DFT results

| crystal | symmetry | case | theory | remark | interstitial Br–vacancy binding energy without zero-point correction (positive = attractive) [eV] | Br–vacancy binding energy (relative to interstitial Br, positive for attraction, with r2SCAN ZPE correction) [eV] |
|---|---|---|---|---|---|---|
| cubic purple plague | Fm-3m | one Br atom captured by the Al monovacancy, Br coordination: 4 Au + 6 Al | r2SCAN+rVV10 on rescaled r2SCAN geometries | not checked against measurements; the lowest interstitial has a host atom off its site, which may take a high barrier to reach; in the undisturbed crystal it would dissolve less, bind to vacancies much more strongly and perhaps move faster | 2.63 | 2.63 |